DFT results

According to PET-OMat-S (machine-learned potential), Ga4Sb3P [P-43m] has an enthalpy of formation of -0.17 eV atom⁻¹.
According to HISS, BaSrNb2O6 [Fm-3m] has an average DOS within approximately ±0.2 eV of the Fermi level of 0.204 states/eV per atom.
At the HSE06 hybrid DFT level, Zr7In [Fm-3m] shows an average DOS within approximately ±0.2 eV of the Fermi level of 1.009 states/eV per atom.
According to MS1, In2Al2PSb3 [Pmm2] has an enthalpy of formation of -0.22 eV atom⁻¹.
At the r2SCAN+SOC level, Au3GaBi2 [I4/mmm] shows a calculated band gap of 0.00 eV.
At the EAM (force field) level, MgZrCo [Cmcm] (under 9 GPa pressure) (remark: doubtful: it relaxed to a cell whose proportions differ from the given one's by over 8%) shows an atomic volume of 16.6 A^3/atom.
At the DFT-LDA level, RbPBr6 [C2/m] shows an atomic volume of 30.2 A^3/atom.
At the r2SCAN+SOC level, AgY2AsTe2 [I-4m2] shows an atomic volume of 35.8 A^3/atom.
At the r2SCAN meta-GGA level, Ca2CuSnN [P4/mmm] shows a crystallographic density D_x of 4.611 g cm⁻³, an average nearest-neighbor distance of 2.416 Å, an a of 5.169 Å, a lattice constant c of 3.726 Å and a mean distance d_avg of the 2 nearest atoms from the Cu site of 1.863 Å.
According to HSE06 hybrid DFT, ScMnAsO [P4/nmm] (under biaxial strain of +1% in the (001) plane) has an average DOS within approximately ±0.2 eV of the Fermi level of 0.145 states/eV per atom, a spin polarization near the Fermi level of 16.56 %, a maximum atom-resolved spin moment of 4.399 μB, an E_strain of 1.727 meV/atom and a mean in-plane stress σ_∥ (positive = tensile) of 1.712 GPa.
According to MS-B86bl, Y2N [P-3m1] has an atomic volume of 21.4 A^3/atom.
At the rigid-ion Morse (force field) level, ZrSnO4 [C2/c] shows an atomic volume of 11.8 A^3/atom.
At the r2SCAN meta-GGA level, Ti2Ni3 [C2/m] (at the lattice parameters of Ti2Pt3) (remark: without LO-TO splitting) shows a maximum zone-center phonon frequency (no LO-TO splitting) of 208 1/cm.
At the vdW-DF2 level, Ca3In2O6 [I4/mmm] shows a conduction-band effective mass of 0.27 m_0.
According to HSE06 hybrid DFT, LiNi2Si [Fm-3m] has an average DOS within approximately ±0.2 eV of the Fermi level of 0.414 states/eV per atom and an avg. Fermi velocity v_F of 7.183 10⁵ m/s.
At the DFT (PBEsol) level, SrCaBi2O6 [R3] (under biaxial strain of -1.5% in the (10-10) plane) shows an E_strain of 2.850 meV/atom and a mean in-plane stress σ_∥ (positive = tensile) of -2.039 GPa.
At the PET-MAD-S 1.6 (machine-learned potential) level, Li2SrCaAs2 [P-3m1] (remark: without LO-TO splitting) shows a maximum zone-center phonon frequency (no LO-TO splitting) of 410 1/cm.
At the LDA (VWN) level, HfSeH2 [Pmn2_1] (+2% uniaxial strain parallel to [100]) shows an average DOS within approximately ±0.2 eV of the Fermi level of 0.009 states/eV per atom.
According to PET-MAD-S 1.6+D3(BJ) (machine-learned potential), YAlF6 [Fm-3m] (remark: without LO-TO splitting) has a maximum zone-center phonon frequency (no LO-TO splitting) of 656 1/cm.
According to SevenNet-l3i5 (machine-learned potential), TiPdZnAl [F-43m] (remark: without LO-TO splitting) has a maximum zone-center phonon frequency (no LO-TO splitting) of 271 1/cm.
According to HSE06 hybrid DFT, Na2InBiCl6 [R3] has a calculated minimum direct band gap of 3.891 eV.
According to r2SCAN-L, BaRuIrGe2 [I-4m2] has an atomic volume of 21.2 A^3/atom.
At the r2SCAN+D4 level, LiKSO4 [I-4] shows a calculated band gap of 6.14 eV.
According to DFT (PBEsol), CaTl2I4 [C2/m] has a hole conductivity effective mass (directional harmonic mean) of 0.491 m_0.